Simulation summary

A neutral O interstitial in Ru3IrCu2Al6 [P4/mmm] (48-atom cell) was studied in BEEF-vdW, where its electronic DOS in a window of about ±0.4 eV centered on the Fermi energy equals 0.480 states/eV per atom. Within DFT (PBEsol), the InAl4N2P3(11-20) surface [R3m] (7.3 Å thin film) is found to have a surface energy σ of 0.7 J/m2. Within PET-OMat-S (machine-learned potential), PtNi2Sn4 [R-3m] is found to have a stiffness matrix element C44 of 51.60 GPa, a Poisson's ratio (Voigt–Reuss–Hill average) of 0.316, a polycrystalline longitudinal sound velocity of 4.019 km s⁻¹, a polycrystalline shear wave velocity of 2.086 km s⁻¹ and a ΘD (elastic) of 257.5 K. the Ca2NH(11-20) surface [R-3m] (14.1 Å thin film) was studied in hybrid DFT (HSE06), where its calculated minimum direct band gap equals 2.034 eV. Within DFT (PBEsol), neutral V_In in ordered InTe0.5Se0.5 [R-3m] (supercell of 28 atoms) is found to have an electronic DOS in a window of about ±0.4 eV centered on the Fermi energy of 0.394 states/eV per atom. Within DFT (r2SCAN), Zn substituting for Pd (site 2 of 4) in PtPd9Bi2 [P4/mmm] (1 in 18) is found to have a substitution energy E_sub of -0.3 eV. Within hybrid DFT (HSE06), a neutral Ga vacancy (13-fold site) in HfV6Ga6 [Immm] (26-atom cell, from the pure elements) (remark: doubtful: it includes the strain energy of another functional's geometry) is found to have a formation energy E_f of 3.5 eV. Within vdW-DF2, the PdAgZn2(110) surface [P4/mmm] (6.0 Å thin film) (remark: doubtful: it includes the strain energy of another functional's geometry) is found to have a surface energy σ of 0.8 J/m2. MnHg3Se4 [P-43m] was studied in DFT (r2SCAN), where its a-axis lattice constant equals 6.107 Å. Within PBEsol+DMFT, the MnFe2Ge(110) surface [F-43m] (4.0 Å thin film) is found to have a largest paramagnetic-state d-shell local moment at long times of 3.123 μ_B and a max. d-shell μ_inst of 3.378 μ_B. Within SOGGA, Sn_Sb (site 1 of 2) in In6NPSb4 [Pmm2] (1 of 8 replaced) (remark: doubtful: it includes the strain energy of another functional's geometry) is found to have a substitution energy E_sub of 0.5 eV. the ordered Si0.5Ge0.5O2(010) surface [Cmmm] (9.2 Å thin film) was studied in HSE06@PBE, where its CBM depth below vacuum equals 5.0 eV.